First-principles data

Crystal & Space group & Case & Functional & Remark & Result \\
\hline
a-InGaZnO$_4$ at a low density of 5.24 g/cm³ & - & O atom (bonded to 1 In, 1 Ga and 1 Zn; 2.41 Å from the defect) at an O vacancy with one H 3.7 Å away (charge -1; as H on metal; the missing O was bonded to 1 In and 2 Zn; the metals nearest to the vacant site are In at 1.7 Å, Zn at 1.8 Å, Zn at 1.9 Å, Zn at 2.5 Å and Zn at 3.2 Å) & HSE06 on r2SCAN geometries & such values missed their lab check; a learned potential made the glass; metals trap two of the electrons, and in HSE06 such forms are almost never as stable as charge +1 & ¹⁷O quadrupolar coupling constant C_Q 5.03 MHz \\
bare zinc-blende ZnS(110) & - & N atom (bonded to 2 H and C, and to Zn of the surface; donating an H bond to S) of intact adsorbed aniline, coverage 0.82 per nm² & r2SCAN ΔSCF on r2SCAN+rVV10 geometries & its lab check passed, but had no case like this & N 1s core-level binding energy (CLBE, from the surface's pre-adsorption vacuum level, aligned to one measured peak) 405.64 eV \\
transition state for hydrolysis of the Mo-O bond of the MoO$_2$(OH)-OMoO$_2$OH cluster model of MoO$_3$ in water & - & 2 further explicit waters, in pure water, hydrolysis; at this point: Mo-O breaks & B3LYP-D4/C-PCM & - & Mo–O(leaving group) distance 2.876 angstrom; imaginary frequency magnitude 58 cm-1 \\
polar orthorhombic ZrO$_2$ (space group 29) with cation-site Mg at 6.25% and compensating O vacancies on 3.12% of the O sublattice & - & (001) film at +2% biaxial strain, one quasi-random Zr30Mg2O62 cell & HSE06 on r2SCAN+rVV10 geometries & not checked against measurements & theoretical E$_{gap}$ (counting any defect levels) 5.25 eV \\
hydroxylated (001) face of anatase-phase TiO$_2$ bearing 4.7 terminal OH groups per square nanometer & - & Si atom (in C7H20NSi, which has no bond to the surface; bonded to 3 C and N) of reacted SiMe3(NEt2) (turned into C7H20NSi (with H from the slab, with no bond to the surface)), coverage 0.78 per nm² & HSE06 ΔSCF on r2SCAN+rVV10 geometries & its lab check passed, but had no case like this; the real surface's full reconstruction is left out; other products may be lower & Si 2p3/2 core-level binding energy (CLBE, from the surface's pre-adsorption vacuum level, aligned to one measured peak) 107.37 eV \\
glassy In$_2$O$_3$ & - & In atom (bonded to 6 O; 3.02 Å from the defect) at interstitial H (charge -1; as H on metal; nearest metals In at 1.9 Å, In at 2.0 Å, In at 2.8 Å, In at 3.0 Å and In at 3.3 Å) & DFT (r2SCAN) & not checked against measurements; a learned potential made the glass; usually not the lowest form at this charge; without the cell's charged background, about 0.2 eV higher per unit of positive charge; with the core hole its sign may differ & initial-state contribution to the In 1s binding energy shift from the average over In atoms in the defect-free film 0.13 eV; In 1s binding energy shift in the initial-state approximation, relative to the same atom without the defect -0.11 eV \\
Pt$_2$Al$_3$ & P-3m1 & free-standing 0.52 nm thick (0001) film, 5 atomic layers, both faces Al-terminated and cut 0.97 Å above the next Pt layer, 300 K, current along [1-100] & DFT (r2SCAN) & not checked against measurements & Sharvin conductance per width G$_{Sh}$/W at a Fermi-level offset of -0.2 eV 4.16 G₀/nm; Sharvin conductance per width G$_{Sh}$/W at a Fermi-level offset of -0.1 eV 4.94 G₀/nm; Sharvin conductance per width G$_{Sh}$/W at a Fermi-level offset of +0.1 eV 3.30 G₀/nm; Sharvin conductance per width G$_{Sh}$/W at a Fermi-level offset of +0.2 eV 2.65 G₀/nm \\
bare MgO(100) & - & ordered monolayer of the amine C18H39N (R-NH2 → RNH2*, R = octadecyl), 3.25 molecules per nm², 2 per cell & rev-vdW-DF2 & this kind of calculation missed its lab check & monolayer thickness (top atom of the uncoated surface to top atom of the molecules, excluding H) 15.1 angstrom \\
α-cristobalite SiO2(101) with 4.9 single silanols per nm² & - & band of the Si-O stretch of OH bonded to Si (mixed with the bend of OH bonded to Si; motion of the slab's own bonds; 6 modes per cell) at the reacting site after the step Hf-O-H* + TiCl4 → Hf-O-TiCl3* + HCl (earlier: HfCl4 binds at O-H and loses Cl as HCl, then H2O replaces the grafted group's Cl with OH, releasing HCl (three times)), 1.6 nm² cell & DFT-PBEsol & such values missed their lab check in r2SCAN+rVV10; the product may have lower forms & intensity-weighted average harmonic wavenumber 935 cm-1 \\
fluorinated m-ZrO$_2$(-111) with 18.0 F/nm² & - & reaction Zr* + 4 F* + 4 SiCl4(g) → Zr vacancy + ZrCl4(g) + 4 SiFCl3(g) at a top Zr atom (originally bonded to 6 F; already out on the surface, 6.4 Å from its lattice site), in a rebuilt form of the surface, 1.33 nm² cell & rev-vdW-DF2//r2SCAN+rVV10 & r2SCAN+rVV10 missed its lab check on which materials etch; the surface has many rebuilt forms, and lower ones may exist; the surface is metastable, as it has a lower form & overall reaction energy per removed atom 0.98 eV \\
beta-Si3N4 & P63/m & Mg on Si's site next to Si on N's site, charge +3, on the N site with 3 Si at 1.73 to 1.74 Å, atom: N with 4 Si at 1.84 to 1.90 Å, 4.5 Å from the defect & HSE06 ΔSCF on r2SCAN geometries & such values missed their lab check & N 1s binding energy shift with respect to the corresponding site in the pristine bulk 2.83 eV; ΔE$_B$(N 1s) relative to the perfect-crystal N site average 2.93 eV \\
hafnon (hafnium silicate) & - & germanium atom occupying a hafnium lattice site, net spin 1 μB at charge -1 and 0 μB at charge -2 & HISS & one charge is never the lowest (negative U); such values missed their lab check & vertical emission energy for radiative capture of an electron by the defect in charge state -1 1.99 eV; vertical electron photoionization energy of the defect in charge state -2 5.19 eV; photon energy of vertical emission on hole capture at charge -2, if radiative 3.02 eV; vertical hole photoionization energy of the defect in charge state -1 6.22 eV \\
the reaction Hf(N(CH3)2)(NH2)(Cp)* → Hf(HN(CH3)2)Cp(NH)* on Hf/N-terminated HfN(100) & - & - & optB88-vdW//rev-vdW-DF2 & this method puts whole depositions too far uphill & reaction energy with each species adsorbed separately 1.39 eV \\
alpha-aluminum oxide & - & silicon atom occupying an aluminum lattice site neighboring a carbon atom occupying an aluminum lattice site, charge +1, C3 symmetry, local vibrational mode: the only one, 2-fold degenerate & DFT (r2SCAN) & its lab check passed, but had no case like this & harmonic vibrational frequency 1103 cm-1; wavenumber ν̃ in the harmonic approximation from the smaller displacement set of the XC functional comparison 1105 cm-1; harmonic wavenumber ν̃ with the defect's carbon-12 atom replaced by carbon-13 1072 cm-1 \\
wurtzite GaN & P63mc & Be on Ga's site next to Ca on Ga's site, net spin 1 μB at charge -1 and 0 μB at charge -2 & DFT (r2SCAN) & the pair isn't bound at some charges; such values missed their lab check & lattice relaxation energy in charge state -1, starting from the relaxed structure of charge state -2 0.44 eV; Huang-Rhys parameter for charge state -1, from the relaxed geometry of charge state -2 10; effective vibrational energy ħΩ of the charge -1 state along the -1/-2 configuration coordinate 35 meV; lattice relaxation energy in charge state -2, starting from the relaxed structure of charge state -1 0.59 eV; Huang-Rhys parameter for charge state -2, from the relaxed geometry of charge state -1 13; effective vibrational energy ħΩ of the charge -2 state along the -1/-2 configuration coordinate 39 meV \\
amorphous Ga-Zn oxide (Ga:Zn = 2:1) & - & O atom (bonded to 2 Ga and 1 Zn; 3.88 Å from the defect) at an O vacancy (charge 0; the missing O was bonded to 2 Ga and 1 Zn; nearest metals Ga at 1.4 Å, Ga at 1.5 Å, Zn at 2.1 Å, Zn at 3.1 Å and Ga at 3.1 Å) & HSE06 on r2SCAN geometries & such values missed their lab check; a learned potential made the glass & ¹⁷O quadrupolar coupling constant C_Q 5.04 MHz \\
Si–Si bond rupture in aqueous medium with OH⁻ as the etching species (silicon represented by the cluster Si(SiH$_3$)F$_2$–SiH$_3$) & - & 4 further explicit waters, etchant at 1 mol/L, associative path & DLPNO-CCSD(T)/CBS//B3LYP-D4 plus ωB97M-V/SMD solvation & this method missed its lab check & reactant-complex free energy at 25 °C, referenced to the free reactants 27.7 kJ mol⁻¹; ΔG(separated reactants → TS1) for Si-O formation with 2 H transfers at 25 °C 31.9 kJ mol⁻¹; ΔG(INT) vs. separated reactants (adduct, 25 °C) -46.0 kJ mol⁻¹; Gibbs free energy of TS2 (Si–Si cleavage and H transfer) relative to the separated reactants at 25 °C -6.6 kJ mol⁻¹; relative free energy of the product complex (PC) at 25 °C, with the sum of the isolated reactants set to zero -165.3 kJ mol⁻¹ \\
freestanding rutile-type GeO$_2$ (P42/mnm) nanosheet with (101) faces and a thickness of 6 cation layers & - & 2×1 cell, with 2 × (O replaced by NH) on each face per 46 Å² cell & r2SCAN+rVV10 & not checked against measurements & eff. coordination no., cation layer 1 from the surface, avg. of both faces 4.2; eff. coordination no., cation layer 2 from the surface, avg. of both faces 5.9; eff. coordination no., cation layer 3 from the surface, avg. of both faces 6.0 \\
amorphous In-Zn oxide (In:Zn = 1:5) & - & O atom (bonded to 4 Zn; 3.27 Å from the defect) at an O vacancy with one H 2.7 Å away (charge -1; as H on metal; the missing O was bonded to 4 Zn; the metals nearest to the vacant site are Zn at 1.6 Å, Zn at 1.7 Å, Zn at 1.7 Å, Zn at 2.8 Å and Zn at 3.1 Å) & DFT (r2SCAN) & such values missed their lab check; a learned potential made the glass; metals trap two of the electrons, and in HSE06 such forms are almost never as stable as charge +1 & ¹⁷O quadrupolar coupling constant C_Q -1.91 MHz; electric field gradient asymmetry parameter 0.69 \\
(Ca, Ti)-codoped w-AlN with Ca on 8.33% and Ti on 8.33% of cation sites & - & (0001) film at 0% biaxial strain, one quasi-random Al40Ca4Ti4N48 cell, lowest unconstrained path found for polarization reversal in 48 formula units & r2SCAN+rVV10 & - & transition-state cell volume normalised by the number of cation sites 22.28 Å³; axial ratio c/a of the saddle-point configuration 1.600; theoretical E$_{gap}$ (at the transition state) 1.99 eV \\
cubic indium phosphide & F-43m & carbon in an interstitial position, in the lowest form on its migration path & DFT (r2SCAN) & this method missed its lab check & Ω$_{rel}$ at q = 0 15.7 Å³ \\
CoTi & Pm-3m & carbon in an interstitial position, most stable site, C next to 2 Co and 4 Ti, C taken from diamond & DFT (r2SCAN) & not checked against measurements; run without spin, though r2SCAN and PBEsol would make the crystal ferromagnetic & dissolution energy neglecting zero-point vibrations -1.22 eV \\
gas-phase reaction NiCl$_2$ + CH$_3$CH$_2$OH → Ni(CH$_3$CH$_2$O)Cl + HCl & - & - & collision-limit rate theory on CCSD(T)//ωB97X-D3(BJ) & the same calculation in ωB97M-V missed its lab check on rates; no saddle was found, and the real rate may be far lower; a large T1 diagnostic & log10 of an upper limit on the rate constant (cm³ molecule⁻¹ s⁻¹) at 100 °C in the high-pressure limit -16.2; log10 of an upper limit on the rate constant (cm³ molecule⁻¹ s⁻¹) at 200 °C in the high-pressure limit -14.7; log10 of an upper limit on the rate constant (cm³ molecule⁻¹ s⁻¹) at 300 °C in the high-pressure limit -13.8; log10 of an upper limit on the rate constant (cm³ molecule⁻¹ s⁻¹) at 400 °C in the high-pressure limit -13.1 \\
monoclinic zirconium dioxide & - & magnesium atom occupying a zirconium lattice site neighboring a fluorine atom occupying an oxygen lattice site, charge -1, on the O site with 3 Zr at 2.05 to 2.16 Å, atom: Mg with 6 O at 2.02 to 2.51 Å and 1 F at 2.17 Å, part of the defect & DFT (r2SCAN) & - & QTAIM atomic charge of Mg in the ground state 1.72 e \\